First-principles data

## h-BN (monolayer, freestanding) with Ga_B and an adjacent H adatom
hybrid DFT (HSE06) results
remark: such sites, shapes and spins missed their lab check
distance from Ga to the nearest N atom, charge state q = 0: 1.87 angstrom
atomic charge of Ga by Bader partitioning, total charge 0: 1.16 e
distance from H to the nearest N atom, charge state q = 0: 1.01 angstrom
atomic charge of H by Bader partitioning, total charge 0: 0.43 e
total magnetic moment (spin only) in charge state -1: 0.0 μ_B
distance from Ga to the nearest H atom, charge state q = -1: 1.56 angstrom